First-principles data

Li2HfWO6 [R3], -4.5% uniaxial strain along [0001], other dimensions held by DFT-PBE (remark: doubtful) → direction-averaged hole mass mh (harmonic mean) 3.342 mₑ
monoclinic ZrO2 [P21/c], +2% biaxial strain in the (001) plane, other dimensions held by DFT-PBE → direction-averaged hole mass mh (harmonic mean) 2.304 mₑ